Calculated properties

TASK gives the LuIrAl(10-10) surface (space group P-62m) (12.0 Å thick layer) a work function of 2.69 eV. BEEF-vdW gives PdFe4Ni2 (space group P-1) a N(E) within ~0.4 eV of E_F of 0.929 states/eV per atom, a spin polarization around the Fermi energy of -65.21 % and a maximum atom-resolved spin moment of 2.726 μ_B. GGA-PBEsol predicts that a neutral vacant Zn site in Zr2AuZn (space group P4/mmm) (32 atoms per supercell) has a N(E) within ~0.4 eV of E_F of 0.992 states/eV per atom. r²SCAN gives a Na dopant on a Ca site (site 1 of 2) in Ca2CrN3 (space group P-1) (1/12 substitution) a unit cell dimension a of 5.521 angstrom, a unit-cell parameter b of 5.681 angstrom, a c lattice constant of 6.294 angstrom, a mean dopant-site bond length (CN = 6) of 2.600 angstrom and a volumetric strain based on volume per atom of 0.067 %. r²SCAN gives a Hg dopant on an Al site (site 6 of 6) in ordered AlAs0.875Sb0.125 (space group Pmm2) (1/16 substitution) a unit cell dimension a of 4.066 angstrom, a unit-cell parameter b of 8.075 angstrom, a c lattice constant of 11.64 angstrom, a mean dopant-site bond length (CN = 4) of 2.659 angstrom and a volumetric strain based on volume per atom of 1.000 %. r²SCAN gives the HfIrGe(100) surface (space group Pnma) (9.7 Å thick layer) a N(E) within ~0.2 eV of E_F of 0.340 states/eV per atom. r²SCAN gives a N dopant on an O site (site 1 of 2) in Nb4O5 (space group P4_2/nmc) (1/20 substitution) a unit cell dimension a of 6.656 angstrom, a c lattice constant of 4.807 angstrom, a mean dopant-site bond length (CN = 4) of 2.133 angstrom and a volumetric strain based on volume per atom of -0.239 %. r2SCAN+rVV10 predicts that SnPbO3 (space group R-3) has a heat of formation of -1.67 eV atom⁻¹. HSE06 predicts that HfZr2NbN4 (space group R-3m) has a calculated energy band gap of 0.00 eV. LDA predicts that Sc2BiO2 (space group I4/mmm) has an average volume per atom of 16.3 A^3/atom. GGA-PBEsol gives Cd6SSe5 (space group Cmmm) a heat of formation of -0.48 eV atom⁻¹. TASK gives CsMnCrF6 (space group P312) a maximum atom-resolved spin moment of 4.695 μ_B. GGA-PBEsol gives an Au dopant on a Si site in A15 Mo3Si (1/8 substitution) a N(E) within ~0.4 eV of E_F of 0.489 states/eV per atom. r²SCAN gives the Hf2TiNi(110) surface (space group P4/mmm) (8.8 Å thick layer) a surface energy of 1.78 J m⁻². PET-OMAD-S+D3(BJ) (machine-learned potential) predicts that Bi4Te4SeS (space group P2/m) has a B_0 of 44 GPa. r2SCAN+SOC gives the TiAu2Zn2(001) surface (space group Cmcm) (8.6 Å thick layer) a N(E) within ~0.2 eV of E_F of 0.586 states/eV per atom. SevenNet-l3i5 (machine-learned potential) predicts that Nb2MoAl12 (space group Cm) has an average volume per atom of 16.6 A^3/atom. HISS gives La2YIrO7 (space group Ama2) (remark: doubtful) a calculated energy band gap of 1.50 eV. GGA-PBEsol predicts that Sn substituting for Sc (site 3 of 4) in YSc4AlN6 (space group P3m1) (8.33% Sn) has a calculated HOMO-LUMO energy gap ΔE_HL of 0.000 eV. vdW-DF2 gives VZn3Pt5 (space group Imm2) (remark: doubtful: it includes the strain energy of another functional's geometry) a heat of formation of -0.29 eV atom⁻¹. r²SCAN predicts that the (110) surface of Sc5Ru4In (space group P4/mmm) (9.1 Å film) has a work function of 4.02 eV. HSE06+D3(BJ) gives a sheet of ZrSn4S10 (space group C2/m) (1 layer) an EA of 5.46 eV. N12 predicts that a Sb dopant on a Si site in NbNi9Si2 (space group P4/mmm) (1/8 substitution) has a N(E) within ~0.4 eV of E_F of 0.546 states/eV per atom. LDA gives Si3C (space group P-1) a N(E) within ~0.4 eV of E_F of 0.211 states/eV per atom. GGA-PBEsol predicts that a (100) film of MnNi4Ge (about 11 Å thick (on the ordered crystal's own axes), with Pd for the outermost Ni) has a ⟨d_NN⟩ of 2.487 angstrom, a thickness d from the bottommost to the topmost atom of 10.32 angstrom and a first-neighbor distance from a substitutional site to the film's host atoms of 2.577 angstrom. GGA-PBEsol predicts that ordered Si0.5Ge0.5 (space group Pnnm) has an average volume per atom of 21.4 A^3/atom. r²SCAN predicts that Nb2S (space group C2/m) has a N(E) within ~0.4 eV of E_F of 0.542 states/eV per atom. r²SCAN predicts that BaMnFeAs2 (space group I-4m2) has an average volume per atom of 22.3 A^3/atom. LDA predicts that the ordered MgSe0.5Te0.5(110) surface (space group P4/mmm) (17.1 Å thick layer) has a calculated energy band gap of 0.85 eV. HSE12 gives a Te dopant on a Se site in RbCo2Se2 (space group I4/mmm) (1/10 substitution) (remark: doubtful: the cells may be in different spin or electronic states, so their differences needn't come from the stated change) a M_tot per cell of 25 μ_B and a maximum atom-resolved spin moment of 2.428 μ_B. MS0 predicts that the Y2SiSe(101) surface (space group I4_1/amd) (10.3 Å thick layer) has a work function of 3.23 eV. r²SCAN gives a (110) film of ScNi (about 9 Å thick) a N(E) within ~0.2 eV of E_F of 0.583 states/eV per atom.